crystal; symmetry; case; theory; result
Fe-Co compound FeCo9; P-6m2; +3% [1-100] uniaxial strain; MEAM (force field); "ΔE vs. the undeformed cell 6.849 meV per atom; uniaxial stress (+ tensile, − compressive) 6.501 GPa"
Y2Sc2AlIn3N8; P2; uniaxial [001] strain of +1.5%, laterally clamped; PBE; "ΔE vs. the undeformed cell 2.824 meV per atom; uniaxial stress (+ tensile, − compressive) 4.709 GPa"
tantalum vanadium nitride TaVN2; Pmm2; uniaxial [100] strain of -3%, laterally clamped; PET-OMAD-S (machine-learned potential); "ΔE vs. the undeformed cell 21.63 meV per atom; uniaxial stress (+ tensile, − compressive) -24.86 GPa"
SnSi6C7; I-4m2; +2% isotropic strain within the (001) plane; PET-OMat-S (machine-learned potential); "ΔE vs. the undeformed cell 10.20 meV per atom; ⟨σ∥⟩ (tension positive) 7.082 GPa"
ordered NbAs0.5P0.5; Cm; -2% [100] uniaxial strain; PBE; "ΔE vs. the undeformed cell 3.586 meV per atom; uniaxial stress (+ tensile, − compressive) -3.460 GPa"
orthorhombic BiNiO3; Pnma; +1% biaxial strain in the (001) plane; CHGNet 0.3.0 (machine-learned potential); "ΔE vs. the undeformed cell 1.978 meV per atom; ⟨σ∥⟩ (tension positive) 1.490 GPa"
copper zinc oxide Cu2ZnO4; I41/a; +0.5% isotropic strain within the (110) plane; PET-OMAD-S (machine-learned potential); "ΔE vs. the undeformed cell 0.244 meV per atom; ⟨σ∥⟩ (tension positive) 0.830 GPa"
rhenium boride Re3B; Cmcm; -1% [100] uniaxial strain; PET-OMat-S (machine-learned potential); "ΔE vs. the undeformed cell 1.335 meV per atom; uniaxial stress (+ tensile, − compressive) -3.431 GPa"